First-principles data

| Crystal | Case | Method | Remark | Al 2p3/2 binding energy shift relative to the substrate peak [eV] | Initial-state contribution to the Al 2p3/2 core-level shift relative to the substrate peak [eV] | Final-state term of ΔE_B(Al 2p3/2) relative to the substrate peak [eV] |
|---|---|---|---|---|---|---|
| clean (0001)-oriented α-Al2O3 surface | surface Al atom (bonded to H and 3 O; 0.6 Å above the adsorbate-free surface's top heavy atom) beside reacted trisilylamine (split into H8NSi3 (on Al and O) and H (on Al)), coverage 0.73 per nm² | r2SCAN ΔSCF on r2SCAN+rVV10 geometries | its lab check passed, but had no case like this; other products may be lower | -1.07 | -1.35 | 0.28 |